Simulation summary

tetragonal NiBa4O5 in No. 129 by r²SCAN => mean atomic volume 19 Å³/atom
triclinic MoCrYO6 in No. 1 by r²SCAN => mean atomic volume 13 Å³/atom